Simulation summary

SiGe [P6₃mc, hexagonal], ε_biax = -0.5% in the (101̄0) plane | PBEsol | frequency of the lowest Γ-point optical mode (negative values denote imaginary frequencies) 60.29 cm⁻¹
layered perovskite Sr₂Nb₂O₇ [Cmc2₁, orthorhombic] | PBEsol | frequency of the lowest Γ-point optical mode (negative values denote imaginary frequencies) 51.30 cm⁻¹
Al₅P₂AsSb₂ [R3m, rhombohedral], ε_biax = -3% in the (0001) plane | PBEsol | frequency of the lowest Γ-point optical mode (negative values denote imaginary frequencies) 36.00 cm⁻¹
hexagonal WSi₂ [P6₂22, hexagonal], +1.6% strain applied along the [112̄0] axis | PBEsol | frequency of the lowest Γ-point optical mode (negative values denote imaginary frequencies) 151.6 cm⁻¹
In₅N₄Sb [I4̄, tetragonal] | r2SCAN | frequency of the lowest Γ-point optical mode (negative values denote imaginary frequencies) 74.50 cm⁻¹
β-Y2Si2O7 [C2/m], +1.5% biaxial strain in the (100) plane | r²SCAN+D3(BJ) | frequency of the lowest Γ-point optical mode (negative values denote imaginary frequencies) 112.8 cm⁻¹ | average electronic part of the relative permittivity 3.049 | long-wavelength refractive index n_∞ averaged over polarisation directions 1.746; vs experimental value: unstrained Y2Si2O7 (phase not stated): refractive index = 1.744 (at 589 nm, greatest principal value)
KCaBr₃ [Cmcm, orthorhombic] | PET-OMat-S (machine-learned potential) | frequency of the lowest Γ-point optical mode (negative values denote imaginary frequencies) 36.15 cm⁻¹
Ca₄PSbBr₂ [P2/m, monoclinic] | PET-OMAD-S (machine-learned potential) | frequency of the lowest Γ-point optical mode (negative values denote imaginary frequencies) 34.81 cm⁻¹